Computed values

formula & space group & theory & result \\
\hline
Co1 Ni1 & C2/m & DFT-r2SCAN & V$_{zz}$ at the Co nucleus -2.01 ×10²¹ V/m²; Co quadrupolar asymmetry parameter η$_Q$ 0.37; magnitude of e²qQ/h at the Co site 20.4 MHz; position of the highest-frequency peak in the cobalt NQR spectrum 4.31 MHz; V$_{zz}$ at the Ni nucleus 0.62 ×10²¹ V/m²; Ni quadrupolar asymmetry parameter η$_Q$ 0.86 \\
Rb8Au3OBr3 & R-3m & r²SCAN+rVV10 & V$_{zz}$ at the O nucleus 0.61 ×10²¹ V/m²; O quadrupolar asymmetry parameter η$_Q$ 0.00; magnitude of e²qQ/h at the O site 0.375 MHz; position of the highest-frequency peak in the oxygen NQR spectrum 0.112 MHz; V$_{zz}$ at the Br nucleus 1.30 ×10²¹ V/m²; Br quadrupolar asymmetry parameter η$_Q$ 0.15 \\
BaZrF6 & R-3 & DFT-r2SCAN & V$_{zz}$ at the Ba nucleus 8.29 ×10²¹ V/m²; Ba quadrupolar asymmetry parameter η$_Q$ 0.00; magnitude of e²qQ/h at the Ba site 47.3 MHz; position of the highest-frequency peak in the barium NQR spectrum 23.7 MHz; V$_{zz}$ at the Zr nucleus -7.38 ×10²¹ V/m²; Zr quadrupolar asymmetry parameter η$_Q$ 0.00 \\
Cs2 Nb2 O7 Ra1 & C2/m & DFT-r2SCAN & V$_{zz}$ at the Nb nucleus -11.2 ×10²¹ V/m²; Nb quadrupolar asymmetry parameter η$_Q$ 0.20; magnitude of e²qQ/h at the Nb site 86.9 MHz; position of the highest-frequency peak in the niobium NQR spectrum 14.4 MHz \\
Cu4 Pd1 Y1 & F$\bar{4}$3m & DFT-r2SCAN & V$_{zz}$ at the Y nucleus 0.00 ×10²¹ V/m²; V$_{zz}$ at the Pd nucleus 0.00 ×10²¹ V/m²; V$_{zz}$ at the Cu nucleus -3.01 ×10²¹ V/m²; Cu quadrupolar asymmetry parameter η$_Q$ 0.00; magnitude of e²qQ/h at the Cu site 16.0 MHz; position of the highest-frequency peak in the copper NQR spectrum 8.02 MHz \\
B2 Ga1 Ta3 & P6$_3$/mmc & DFT-r2SCAN & V$_{zz}$ at the Ga nucleus -12.9 ×10²¹ V/m²; Ga quadrupolar asymmetry parameter η$_Q$ 0.00; magnitude of e²qQ/h at the Ga site 53.4 MHz; position of the highest-frequency peak in the gallium NQR spectrum 26.7 MHz; V$_{zz}$ at the B nucleus 0.22 ×10²¹ V/m²; B quadrupolar asymmetry parameter η$_Q$ 0.00 \\
RbEuBr3 & I4/mcm & r²SCAN+rVV10 & V$_{zz}$ at the Rb nucleus -3.36 ×10²¹ V/m²; Rb quadrupolar asymmetry parameter η$_Q$ 0.00; magnitude of e²qQ/h at the Rb site 10.9 MHz; position of the highest-frequency peak in the rubidium NQR spectrum 5.43 MHz; V$_{zz}$ at the Eu nucleus 1.62 ×10²¹ V/m²; Eu quadrupolar asymmetry parameter η$_Q$ 0.00 \\
Ag9 Sn2 Sr1 & R$\bar{3}$m & DFT-r2SCAN & V$_{zz}$ at the Sr nucleus 2.01 ×10²¹ V/m²; Sr quadrupolar asymmetry parameter η$_Q$ 0.00; magnitude of e²qQ/h at the Sr site 14.8 MHz; position of the highest-frequency peak in the strontium NQR spectrum 2.47 MHz; V$_{zz}$ at the Sn nucleus -6.55 ×10²¹ V/m²; Sn quadrupolar asymmetry parameter η$_Q$ 0.00 \\
Ge1 Pd2 Tb1 & Pnma & DFT-r2SCAN & V$_{zz}$ at the Pd nucleus -5.83 ×10²¹ V/m²; Pd quadrupolar asymmetry parameter η$_Q$ 0.53; magnitude of e²qQ/h at the Pd site 93.0 MHz; position of the highest-frequency peak in the palladium NQR spectrum 26.6 MHz; V$_{zz}$ at the Ge nucleus 5.22 ×10²¹ V/m²; Ge quadrupolar asymmetry parameter η$_Q$ 0.75 \\
Ag2 Ga5 Zn5 & C2/m & DFT-r2SCAN & V$_{zz}$ at the Ag nucleus -2.51 ×10²¹ V/m²; Ag quadrupolar asymmetry parameter η$_Q$ 0.02 \\
Ge2 La2 Pd5 & P4/mmm & DFT-r2SCAN & V$_{zz}$ at the Ge nucleus 9.08 ×10²¹ V/m²; Ge quadrupolar asymmetry parameter η$_Q$ 0.00; magnitude of e²qQ/h at the Ge site 43.0 MHz; position of the highest-frequency peak in the germanium NQR spectrum 7.17 MHz \\
Cu1 F2 O6 S2 & P$\bar{1}$ & r²SCAN+U+rVV10 & V$_{zz}$ at the Cu nucleus -24.9 ×10²¹ V/m²; Cu quadrupolar asymmetry parameter η$_Q$ 0.02; magnitude of e²qQ/h at the Cu site 133 MHz; position of the highest-frequency peak in the copper NQR spectrum 66.3 MHz; V$_{zz}$ at the S nucleus 7.81 ×10²¹ V/m²; S quadrupolar asymmetry parameter η$_Q$ 0.31 \\